1. a Ge dangling bond (backed by two Si and one Ge) near the interface of SiO2 on relaxed Si0.25Ge0.75(001), 1.4 Å into the Si0.25Ge0.75 from interface 1, total charge 0, reaction: Ge• + NH3 → Ge-NH2 + H: RPBE (remark: one path at one site in one model; the released atom ends up bonded, not free; an end point may not be fully relaxed; the path dips below its start; the products have a lower arrangement; not checked against measurements) reaction energy (final less initial state) 0.96 eV
2. an O vacancy near the interface of SiO2 on the polar faces of 4H-SiC (model 3), 0.6 Å into the amorphous SiO2 from interface 2, the C face, (000-1), of 4H-SiC against SiO2, total charge +1, reaction: among the atoms of Si-H-C, a step that breaks C-H and Si-H and forms C-Si and O-H: r2SCAN (remark: one path at one site in one model; the reactants have a lower arrangement; the products have a lower arrangement; not checked against measurements) reaction energy (final less initial state) -0.37 eV
3. SiO2 on Si0.5Ge0.5(001) strained to Si, Si dangling bond (backed by two Si and one Ge, a centre of the Pb family) near the interface, 0.9 Å into the Si0.5Ge0.5 from interface 1, total charge 0, reaction: Si• + HCl → Si-Cl + H: RPBE (remark: one path at one site in one model; the released atom ends up bonded, not free; the products have a lower arrangement; not checked against measurements) reaction energy (final less initial state) -0.30 eV
4. O dangling bond (backed by two Al) near the interface of amorphous Al$_2$O$_3$ on monolayer MoS$_2$, 1.6 Å into the amorphous Al2O3 from interface 1, total charge 0, reaction: O-H + H′2 → O-H′ + HH′: r2SCAN+rVV10 (remark: one path at one site in one model; an end point may not be fully relaxed; the path dips below its start; not checked against measurements) reaction energy (final less initial state) 0.00 eV
5. As dangling bond backed by one As atom, one Ga atom and one In atom near the Al$_2$O$_3$ interface with the As-terminated (001) face of In$_{0.5}$Ga$_{0.5}$As, 1.3 Å into the In0.5Ga0.5As from interface 1, the upper As-terminated (001) face of In0.5Ga0.5As against Al2O3, total charge 0, reaction: among the atoms of As-H + HCl, a step that breaks As-H and As-H and forms H-H: HISS (remark: one path at one site in one model; a lower spin state wasn't relaxed; not checked against measurements) reaction energy (final less initial state) 1.07 eV
6. germanium dangling bond with two Ge neighbors and one O neighbor, near the interface between Ge(001) and Al$_2$O$_3$, 0.3 Å into the Ge from interface 2, the lower (001) face of Ge against Al2O3, total charge 0, reaction: Ge-H + HF → Ge-F + H2: RPBE (remark: one path at one site in one model; the reactants have a lower arrangement; the products have a lower arrangement; not checked against measurements) reaction energy (final less initial state) 0.62 eV
7. intact Ga–O bond close to the Al$_2$O$_3$/GaN(0001) interface, 0.1 Å into the amorphous Al2O3 from interface 1, the Ga face, (0001), of GaN against Al2O3, total charge 0, reaction: Ga-O + H2O → Ga-OH + H-O: HSE06 (remark: one path at one site in one model; an end point may not be fully relaxed; the path dips below its start; not checked against measurements) reaction energy (final less initial state) -0.07 eV